Calculated properties

Crystal, Symmetry, System, Method, Result
Tl2SeI4, #139, "(101) surface plane, 5.9 Å film", PBEsol, ionization potential 5.23 eV
VMoNi12Ga2, #139, -, PET-OMat-S (machine-learned potential), volume 11.4 Å³ per atom